Computed values

Calculations on tetragonal V4Ir6AlIn (space group I4/mmm) with PET-OMat-S (machine-learned potential) (remark: doubtful: the cell and its end members may not have kept one structure) yield a ΔH_mix relative to V2Ir3Al (P4/mmm) and V2Ir3In (P4/mmm) of 34.62 meV atom⁻¹.